crystal  case  theory  remark  mass-weighted lattice relaxation ΔQ between the -2 and -3 charge states [amu^½ Å]  largest shift in atomic position between the relaxed -2 and -3 charge states [Å]
monoclinic HfO2  interstitial boron, net spin 1 μB at charge -2 and 0 μB at charge -3, in a metastable form at charge -3  DFT-HSE06  one charge is never the lowest (negative U)  2.96  0.15